Calculated properties

post-reaction adduct of the vapor-phase protonolysis PtF6 + (CH3)3CNH2 → Pt((CH3)3CNH)F5 + HF, triplet electronic state; ωB97X-D3(BJ); entropy at 298 K and 1 bar relative to the separated reactants: -134.1 J/(mol K); total Hirshfeld charge on the first reactant's atoms: -0.48 e; net spin population on the first reactant's atoms: 1.06
alpha-quartz germanium oxide (#152), substitutional Y on the Ge site, charge +1, spin 1, about C1 symmetry, nucleus: Y with 7 O at 2.01 to 2.87 Å, part of the defect, 3.27 Å from the atom with the most spin; r2SCAN on HSE06 geometries (remark: a lower, rearranged state exists; the ground state is unsure; the isotropic part lacks core polarization); isotropic ⁸⁹Y hyperfine coupling a: 3.12 MHz; axial ⁸⁹Y hyperfine coupling b (A∥ = a + 2b): 0.09 MHz
gallium mononitride, defect pair of a Ga vacancy and substitutional Ca on the Ga site, M_tot = 2 μ_B at q = -2, M_tot = 1 μ_B at q = -3; r²SCAN (remark: one charge is never the lowest (negative U); the pair isn't bound at some charges; from an extrapolated curve; such barriers missed their lab check, and real ones can be far lower); classical capture barrier from the configuration-coordinate curves (electron capture at charge -2): 0.07 eV; classical capture barrier from the configuration-coordinate curves (hole capture at charge -3): 1.49 eV
O-covered Ir(111) (0.25 ML, fcc sites, 2×2), surface Ir atom (bonded to 9 Ir, and to Cl and W of the adsorbate; 1.2 Å below the adsorbate-free surface's top heavy atom) beside reacted WOCl4 (split into Cl3OW (on Ir and O) and Cl (on Ir)), surface coverage 0.98 nm⁻²; r2SCAN+rVV10 (remark: other products may be lower); shortest bond length Ir-Ir: 2.66 Å; longest bond length Ir-Ir: 2.82 Å; bond length Ir-Cl (to the adsorbate): 2.66 Å; bond length Ir-W (to the adsorbate): 3.20 Å
S-covered Al(100) at a coverage of 0.8 S atoms/nm², starting from the clean surface, reaction S(g) → S(surface), surface unit cell of 1.27 nm²; rev-vdW-DF2//r2SCAN+rVV10 (remark: r2SCAN+rVV10 missed its lab check); mean reaction energy (from zero up to this coverage): -4.94 eV
gaseous ZnMe(CH2tBu), name: methyl(neopentyl)zinc; G0W0@ωB97X-D3(BJ)//ωB97X-D3(BJ); binding energy of occupied level 1 (counted from the highest, with levels of like energy grouped): 9.0 eV
the gas-phase protolysis Ni(tmeda)ClF + HF → Ni(tmeda)F2 + HCl, tmeda: tetramethylethylenediamine; ωB97X-D3(BJ); Ni-Cl distance (reacting bond in the first reactant): 2.21 Å; Ni-Cl Mayer bond order (reacting bond in the first reactant): 0.84; Hirshfeld charge on the Ni in the first reactant: 0.32 e; H-F distance (reacting bond in the second reactant): 0.93 Å; H-F Mayer bond order (reacting bond in the second reactant): 0.97
W diffusion along the Σ19 (116)[1-10] symmetric tilt grain boundary in bcc Mo; GGA-PBEsol (remark: the same calculation in r2SCAN missed its lab check); energy of the substitutional W above the most stable state of W there: 0.00 eV; energy of the pair of substitutional W and a vacancy on Mo sites above the most stable state of W there: 0.99 eV; energy of the W interstitial or interstitialcy above the most stable state of W there: 0.33 eV